Compound & Symmetry & Case & Theory & Remark & Result \\
\hline
4H-CSi & - & W interstitial defect ($\mathrm{W_{i}}$), 4H polytype, charge +1, spin 1/2, about C3v symmetry, nucleus: Si with 4 C at 1.77 to 2.05 Å and 1 W at 2.21 Å, 2.21 Å from the atom with the most spin, mean of 3 alike & DD-PBE0 on HSE06 geometries & the isotropic part lacks core polarization & A$_{iso}$(²⁹Si) 11.5 MHz; ²⁹Si dipolar hyperfine coupling T (A∥ = a$_{iso}$ + 2T) -1.68 MHz \\
a Si dangling bond (backed by three O) with added H near the interface of SiO2 on Si0.75Ge0.25(110) strained to Si & - & 4.3 Å into the amorphous SiO2 from interface 2 & r2SCAN & one site in one model; this method missed its lab check & d(Si-H), q = 0 1.462 angstrom; Si-H stretch harmonic vibrational frequency in the 0 charge state 2335 cm-1; Si-H stretch wavenumber with anharmonic correction, charge 0 2271 cm-1; harmonic ω(Si-D) at charge state 0 1680 cm-1; anharmonic Si-D stretch wavenumber at charge state 0 1647 cm-1 \\
amorphous SiO$_{2}$ film surface with an areal OH density of 4.1/nm² & - & tetraisopropoxohafnium adsorbed on a full inhibitor layer of (dimethylamino)trimethylsilane (bound by SiMe3(NMe2) + H* → SiC3H9* + C2H7N; 2.8 per nm²), less one molecule per cell,, surface cell area 1.45 nm² & transition-state theory on optB88-vdW//r²SCAN+rVV10 & not checked against measurements; crowded by its periodic images; one patch of a glass that a learned potential made; the slab has a lower form; with estimated vibrations & Arrhenius E$_{des}$ for intact molecular desorption at 250 °C 1.17 eV; log10[k$_{des}$,mol (s⁻¹)] at 150 °C 5.9; log10[k$_{des}$,mol (s⁻¹)] at 250 °C 8.6; log10[k$_{des}$,mol (s⁻¹)] at 350 °C 10.4 \\
monoclinic GaInO$_{4}$Zn & P2/m & substitutional Au impurity at the Ga site ($\mathrm{Au_{Ga}}$), Ga and Zn ordered in rows, charge +1, spin 1/2, about Cs symmetry, nucleus: Ga with 5 O at 1.89 to 2.10 Å, 2.1 Å from the atom with the most spin & HSE06 & the isotropic part lacks core polarization & ⁶⁹Ga isotropic hyperfine coupling -42.8 MHz; b(⁶⁹Ga) (axial hf term, A∥ = a + 2b) -0.37 MHz \\
SiCl$_{2}$* dissociation into SiCl* and Cl* on the Si-terminated C49-TiSi$_{2}$(021) surface (a < c < b) & - & - & harmonic transition-state theory on r²SCAN+rVV10//rev-vdW-DF2 & the same calculation in rev-vdW-DF2 missed its lab check on barriers & log10 of the forward rate constant in s⁻¹ at 200 °C 6.2; log10 of the forward rate constant in s⁻¹ at 300 °C 7.3; log10 of the forward rate constant in s⁻¹ at 400 °C 8.0; log10 of the reverse rate coefficient in s⁻¹ per surface site at 300 °C, for unit coverages of the reacting species 1.0; log₁₀ of the surface reaction probability per collision from the gas phase at 300 °C 0.0 \\
non-crystalline In–Ga–Zn oxide with [In]:[Ga]:[Zn] = 1:2:1 & - & O atom (neighbours Ga at 1.84 Å (which has 5 O), Ga at 1.85 Å (4 O), Zn at 2.16 Å (5 O), Zn at 2.44 Å (5 O)), non-defective cell, melt-quench realization 1, spectrum broadened by 1 eV, photon energies calibrated using the experimental ZnO peak & r²SCAN with a full core hole & not checked against measurements; a learned potential made the glass & height of the only peak in the O K-edge absorption cross-section 1.25 Mb \\
amorphous Si3N4 with 4.3 F and 4.3 NH per nm² & - & surface Si atom (bonded to F and 3 N; 1.5 Å below the surface's top heavy atom; one of 4 alike) & r²SCAN ΔSCF on r²SCAN+rVV10 geometries & its lab check passed, but had no case like this; one small patch, and a learned potential made the glass; the surface is metastable, as it has a lower form & Si 2p3/2 BE (vs. E$_{vac}$, one-point calibration to experiment) 107.99 eV; Si 2p3/2 CLS relative to the substrate component 0.98 eV; initial-state contribution to the substrate-referenced silicon 2p3/2 binding-energy shift 0.61 eV; screening component of the substrate-referenced silicon 2p3/2 binding-energy shift 0.37 eV \\
hydroxylated α-Al2O3(0001), with 15.3 bridging OH per nm² & - & reaction O-H* + O-SiHCl2* → (O)2SiHCl* + HCl (later ligand exchange; following O-H* + SiHCl3 → O-SiHCl2* + HCl; the grafted Si is bonded to one O of the surface), 1.37 nm² cell & RPBE//r²SCAN+rVV10 & not checked against measurements & ΔE to the non-interacting products (reaction energy) 0.14 eV; reaction energy to the adsorbed products, before desorption 0.26 eV; E$_{des}$ (product) -0.11 eV \\